Calculated properties

| formula | case | theory | remark | result |
|---|---|---|---|---|
| C-type Y₂O₃ | substitutional Ca impurity at the Y site paired with a substitutional Al impurity at the Y site, charge 0, spin 1/2, on the Y site with 6 O at a mean 2.28 Å and the Y site with 6 O at a mean 2.28 Å, about C1 symmetry, nucleus: O with 1 Al at 1.88 Å and 3 Y at 2.40 to 2.59 Å, 2.72 Å from the atom with the most spin | r2SCAN on HSE06 geometries | a lower, rearranged state exists | quadrupolar coupling constant χ of oxygen-17 -2.28 MHz; atomic spin population (Voronoi partitioning) 0.127 electrons |
| non-crystalline In-Zn oxide of metal composition In:Zn = 2:1 | O atom (neighbours In at 2.07 Å (which has 6 O), In at 2.14 Å (5 O), In at 2.23 Å (6 O), In at 2.33 Å (6 O)), non-defective cell, melt-quench realization 6, spectrum broadened by 1 eV, photon energies calibrated using the experimental ZnO peak | r2SCAN with a full core hole | such values missed their lab check; a learned potential made the glass | oxygen K-edge photoabsorption onset (defined by σ reaching 0.25 Mb) 531.64 eV; O K-edge XAS centroid (528–548 eV) 538.39 eV; energy of the 1st of 2 peaks in the oxygen K-edge X-ray absorption spectrum 533.4 eV; O K-edge NEXAFS peak energy (2nd peak out of 2) 539.0 eV |
| transition state in the aqueous cleavage of the Ge-Ge bond of GeH3-GeH3 (a cluster model of germanium) by HF with H3O⁺ | 3 further explicit waters, etchant at 1 mol/L, its parts already together, direct path with no adduct; at this point: Ge-F forms, Ge-Ge breaks and 3 H transfers | ωB97M-V/SMD//B3LYP-D4 | - | Ge–Ge(leaving group) Wiberg bond index 0.19; IAO partial charge of the central Ge 0.80 e; intrinsic atomic orbital (IAO) charge of the departing germanium -0.24 e; Wiberg bond order (WBO) of the forming germanium–fluorine bond 0.49 |
| zinc blende BeO with Mg on 50% of the cation sites | stress-free, one quasi-random Be24Mg24O48 cell | HSE06 on r2SCAN+rVV10 geometries | this method missed its lab check | theoretical VBM–CBM gap (counting any defect levels) 6.26 eV |